Simulation summary

[spin-polarised G0W0@r²SCAN] CdMn4O5 (R-3m), start: r²SCAN: r²SCAN-based G₀W₀ offset of the lowest unoccupied d level above the conduction band edge = 2.92 eV